Calculated properties

DFT (PBE) gives Mg16Tb2Mn7 [Amm2] a ΔEf of 0.26 eV per atom.
PBE+D3(BJ) gives S6SnTa2 [C2/m] a ΔEf of -0.88 eV per atom.